Simulation summary

MgInBr3 (P63/mmc) was studied in r2SCAN+rVV10, where its formation enthalpy equals -1.27 eV/atom.

Within DFT-r2SCAN, scandium hafnium nitride (Sc₅HfN₅) (C2/m) is found to have a formation enthalpy of -1.98 eV/atom.

manganese indium aluminum sulfide (MnInAlS₄) (R3m) was studied in r2SCAN+rVV10, where its formation enthalpy equals -1.00 eV/atom.

Within DFT-r2SCAN, double perovskite LiBa₂ReO₆ is found to have a formation enthalpy of -2.59 eV/atom.

Within DFT-r2SCAN, zircon-type TmVO₄ is found to have a formation enthalpy of -3.33 eV/atom.

lithium titanium telluride (LiTi₃Te₆) (P3̄1m) was studied in DFT (LDA), where its formation enthalpy equals -0.78 eV/atom.

strontium cobalt ruthenium oxide (SrCoRuO₅) (C2/c) was studied in DFT-r2SCAN, where its formation enthalpy equals -1.75 eV/atom.

indium titanium nitride (In₂Ti₅N₃) (R3̄m) was studied in DFT-r2SCAN, where its formation enthalpy equals -1.36 eV/atom.

Ba₃Si₂As₄ (C2/c) was studied in DFT-HSE06, where its formation enthalpy equals -0.94 eV/atom.

Within DFT-r2SCAN, AgIn₃As₂Te₂ (P4̄m2) is found to have a formation enthalpy of -0.37 eV/atom.

Within DFT-r2SCAN, GaAl2Te3 (C2/m) is found to have a formation enthalpy of -0.47 eV/atom.

Within DFT-r2SCAN, Ti₂CN (R3̄m) is found to have a formation enthalpy of -1.50 eV/atom.

Within DFT-r2SCAN, hexagonal Mn3Ge (P63/mmc) is found to have a formation enthalpy of -0.12 eV/atom.

Ge₃As₂P (C2/m) was studied in r2SCAN+rVV10, where its formation enthalpy equals -0.04 eV/atom.

hafnium vanadium oxide (HfVO₄) (P2/c) was studied in r2SCAN+U, where its formation enthalpy equals -3.17 eV/atom.

Ca2Pt3Sb4 (I4/mmm) was studied in DFT-r2SCAN, where its formation enthalpy equals -0.77 eV/atom.